| formula | space group | case | functional | remark | E(pair) − E(isolated defects) [eV] |
|---|---|---|---|---|---|
| Ga1 In1 N5 O1 Sc4 | P1 | two solute atoms near each other | r²SCAN | - | 0.442 |
| Al7 Cu4 Ni1 O16 | P2/m | dopants far apart | PET-OMat-S (machine-learned potential) | doubtful: the cells may differ in a second way, such as a distortion that only some of them made, so their differences needn't come from the stated change | 0.102 |
| Ir4 P11 Sn1 | P1 | middle impurity pair | GGA-PBEsol | doubtful | -0.239 |
| W4Sn2TeS7Se4 | P1 | close pair | rVV10 | doubtful: the reference from which the result counts may be unsound | 0.542 |
| Al7 Cd1 Co2 Cu4 Ru2 | Imm2 | middle impurity pair | GGA-PBEsol | doubtful: the reference from which the result counts may be unsound | -0.964 |
| ordered In0.125Al0.125Ga0.75Sb | Pm | two solute atoms near each other | TPSSh | doubtful: it includes the strain energy of another functional's geometry | 0.000 |
| Al7 Ge1 Ti8 | Fmmm | middle impurity pair | HISS | doubtful: it includes the strain energy of another functional's geometry | 0.048 |
| Sc9Hf6As2N10 | Cm | close pair | r²SCAN+SOC | doubtful: it includes the strain energy of another functional's geometry | -1.418 |
| Al1 N5 P1 Sc2 Y3 | P1 | dopants far apart | MS0 | doubtful: it includes the strain energy of another functional's geometry | 0.366 |
| Nb2 Sb12 Te21 | R-3 | dopants far apart | HSE | doubtful: it includes the strain energy of another functional's geometry | -0.214 |
| Mg7 N12 P4 Re1 | P1 | two solute atoms near each other | SevenNet-0 (machine-learned potential) | - | -1.911 |
| Cd6 Hg12 I2 Te19 Zn3 | P1 | dopants far apart | HSE | doubtful: it includes the strain energy of another functional's geometry | -0.182 |
| Al2 Fe25 | R-3m | dopants far apart | HSE12s | doubtful: it includes the strain energy of another functional's geometry | 76.26 |
| Ca4 La1 S1 Te7 Y3 | P1 | two solute atoms near each other | PET-OMAD-S (machine-learned potential) | - | -0.031 |
| Hg1 In9 Ti4 | Pm | two solute atoms near each other | GGA-PBEsol | doubtful: the reference from which the result counts may be unsound | 0.046 |
| Mg7BiTe8 | P-4m2 | far pair | GGA-PBEsol | doubtful: the cell, or its vacuum, may be too small for this result | -0.294 |
| Pd7SiAl8 | Fd-3m | far pair | PET-MAD-S 1.6 (machine-learned potential) | - | 0.268 |
| Au3 La6 Pd9 Sb10 Si2 | C222 | two solute atoms near each other | optB88-vdW | doubtful: it includes the strain energy of another functional's geometry | -0.324 |
| Hf1 Mn4 Nb5 Ru2 | I4mm | dopants far apart | PET-OMat-S (machine-learned potential) | - | -0.236 |
| Cd6 Hg2 P1 S7 | Amm2 | two solute atoms near each other | r²SCAN | doubtful | -0.246 |
| As1 Cs3 Fe3 Li3 S5 | P1 | dopants far apart | r²SCAN+rVV10 | doubtful: it includes the strain energy of another functional's geometry | -0.032 |
| As1 N5 Ta1 Zr5 | Cm | two solute atoms near each other | r²SCAN-L | doubtful: it includes the strain energy of another functional's geometry | -1.176 |
| ordered Li5GaSe0.5S3.5 | P-1 | middle impurity pair | PET-MAD-S 1.6+D3(BJ) (machine-learned potential) | - | -0.011 |
| Cd5 Hg1 Sb1 Se5 | R3 | two solute atoms near each other | r²SCAN+D3(BJ)-ATM | - | -0.824 |
| Sc3Ir6Al2Ga19 | P1 | far pair | r²SCAN | doubtful: the cells may differ in a second way, such as a distortion that only some of them made, so their differences needn't come from the stated change | -0.294 |
| Y2Sc2CdIn11 | I4mm | middle pair | HISS | doubtful: it includes the strain energy of another functional's geometry | -0.167 |
| Hg2Zn6SeS7 | P1 | middle pair | r²SCAN+SOC | doubtful: it includes the strain energy of another functional's geometry | 0.069 |
| B1 P6 Pt3 Si8 | P1 | two solute atoms near each other | HSE | doubtful: it includes the strain energy of another functional's geometry | -0.003 |
| Ni7 Pd1 Pt8 | C2/m | dopants far apart | EAM (force field) | - | 0.000 |
| Ag4 As4 K5 Na2 Sr1 | P1 | dopants far apart | GGA-PBEsol | doubtful: the reference from which the result counts may be unsound | 0.064 |
| Cr7 Ge1 | R-3m | two solute atoms near each other | r²SCAN+SOC | doubtful: it includes the strain energy of another functional's geometry | 0.342 |
| Al8 Ni7 Rh1 | Cmmm | middle impurity pair | HSE | doubtful: it includes the strain energy of another functional's geometry | 0.026 |